DFT results

Q: What does r²SCAN+SOC + Boltzmann transport give for YAu2Si2 (I4/mmm) (remark: the same calculation in r2SCAN missed its lab check)?
A: The electron mean free path λ along a at 295 K, from the ρλ product and the phonon-limited resistivity is 8.83 nm, the λ_c at 295 K, electron mean free path from (ρλ)_c/ρ_ph,c is 8.05 nm, the current-weighted electron mean free path along the a axis at 295 K is 9.49 nm and the current-weighted electron mean free path along the c axis at 295 K is 8.43 nm.